Simulation summary

* zincblende ZnS: r2SCAN band gap's slope at 300 K (by thermal expansion) -0.09 meV/K, band gap's zero point shift (by thermal expansion) -25 meV, band gap's shift at 300 K (by thermal expansion) -38 meV
* 2H-ZnSe: r2SCAN band gap's slope at 300 K (by vibrations at a fixed lattice) -0.36 meV/K, band gap's zero point shift (by vibrations at a fixed lattice) -59 meV, band gap's shift at 300 K (by vibrations at a fixed lattice) -139 meV